Calculated properties

According to PBE, neutral V(N) (site 4 of 8) in monoclinic ordered Ge0.5Si2.5N4 (Pm, #6) (28-site supercell) (remark: doubtful) has a net spin moment of the cell of 0.474 μB and a largest spin moment on one atom of 0.083 μB.